formula; symmetry; system; theory; remark; result
Ni2LaP2 (100); I4/mmm, No. 139; 8.0-Å-thick slab; r2SCAN; -; N(E) within ~0.2 eV of EF 0.649 states/eV per atom
Mo2W; Fmmm, No. 69; -; LDA; -; N(E) within ~0.2 eV of EF 0.584 states/eV per atom
MoNbAs2 (100); Imm2, No. 44; 5.0-Å-thick slab; PBE; -; N(E) within ~0.2 eV of EF 0.442 states/eV per atom
W4BO (100); I-4m2, No. 119; 8.7-Å-thick slab; LDA; -; N(E) within ~0.2 eV of EF 0.540 states/eV per atom
Si2CGe; R3m; (11-20) surface, 5.2 Å film; PBE; -; N(E) within ~0.2 eV of EF 0.323 states/eV per atom
PdNiSi2; P21/m; (010) surface, 6.8 Å film; r2SCAN; -; N(E) within ~0.2 eV of EF 0.386 states/eV per atom
fcc Rh (111); -; 10.9-Å-thick slab; PBEsol; -; N(E) within ~0.2 eV of EF 1.532 states/eV per atom
Ag2Cu3Al5; C2/m; (010) surface, 8.3 Å film; PBE+D3(BJ); -; N(E) within ~0.2 eV of EF 0.383 states/eV per atom
SbTiO3; R3m; -; PBEsol; -; "N(E) within ~0.2 eV of EF 0.599 states/eV per atom; spin polarisation of the electronic states near the Fermi level 69.19 %; max. atomic spin moment ms 0.676 μ_B"
anatase IrO2 (110); I4_1/amd, No. 141; 6.8-Å-thick slab; LDA; -; N(E) within ~0.2 eV of EF 0.705 states/eV per atom
Cu5Ni (110); P4/mmm, No. 123; 3.6-Å-thick slab; PBEsol; -; N(E) within ~0.2 eV of EF 0.788 states/eV per atom
MoWTaSi6 (100); Fmm2, No. 42; 4.6-Å-thick slab; PBEsol; -; N(E) within ~0.2 eV of EF 0.645 states/eV per atom
Ni2Fe5 (100); C2/m, No. 12; 4.1-Å-thick slab; PBEsol; -; "N(E) within ~0.2 eV of EF 1.195 states/eV per atom; spin polarisation of the electronic states near the Fermi level -59.99 %; max. atomic spin moment ms 2.724 μ_B"
Sn2Ni3Ag2; C2/m, No. 12; -; PBE; -; N(E) within ~0.2 eV of EF 0.615 states/eV per atom
Si-II; -; -; r2SCAN; -; "N(E) within ~0.2 eV of EF 0.330 states/eV per atom; average electron speed at the Fermi level 13.15 10⁵ m/s"
ordered W0.25Mo0.75C; Imm2, No. 44; -; PBEsol; -; "N(E) within ~0.2 eV of EF 0.194 states/eV per atom; arithmetic mean of the Voigt and Reuss shear moduli 268.5 GPa; polycrystalline Young's modulus (Hill) 652.6 GPa"
Ti3Pb; P63/mmc; (0001) surface, 7.1 Å film; PBEsol; -; N(E) within ~0.2 eV of EF 1.996 states/eV per atom
GeBi2Se2Te2; R-3m; -; r2SCAN; doubtful; N(E) within ~0.2 eV of EF 0.109 states/eV per atom
CrTiO4 (100); Pmn2_1, No. 31; 7.3-Å-thick slab; PBEsol; -; "N(E) within ~0.2 eV of EF 0.148 states/eV per atom; spin polarisation of the electronic states near the Fermi level 96.63 %; max. atomic spin moment ms 2.038 μ_B"
IrMn3 (10-10); P6_3/mmc, No. 194; 4.5-Å-thick slab; WC; doubtful; N(E) within ~0.2 eV of EF 1.474 states/eV per atom
Ni3FeB2 (110); Fmm2, No. 42; 3.6-Å-thick slab; LDA; not the ground state; "N(E) within ~0.2 eV of EF 0.860 states/eV per atom; spin polarisation of the electronic states near the Fermi level -51.80 %; max. atomic spin moment ms 2.686 μ_B"
θ-Al2Cu; I4/mcm; (100) surface, 6.1 Å film; r2SCAN; -; N(E) within ~0.2 eV of EF 0.413 states/eV per atom
CoNiSe4; P2/m; -; PBEsol; -; "N(E) within ~0.2 eV of EF 0.607 states/eV per atom; arithmetic mean of the Voigt and Reuss shear moduli 47.25 GPa; polycrystalline Young's modulus (Hill) 125.2 GPa"
AuGa2; -; (111) film, about 14 Å thick; PW91; doubtful; N(E) within ~0.2 eV of EF 0.344 states/eV per atom